Calculated properties

Crystal, Symmetry, Method, Density of electronic states g(E) within roughly 0.2 eV on either side of the Fermi level [states/eV per atom]
La2Co4ZnGe3, P-4m2, r²SCAN, 0.885